{"formula": "CdI2-type tin(IV) selenide", "case": "+3% biaxial strain in the (0001) plane, other dimensions held", "xc": "SevenNet-0+D3(BJ) (machine-learned potential)", "remark": "without LO-TO splitting", "highest optical phonon frequency at Γ [cm^-1]": 180}
{"formula": "Al2In3P2Sb3", "sg": "Imm2", "xc": "PET-OMAD-S (machine-learned potential)", "cell volume per atom [Å^3/atom]": 28.3}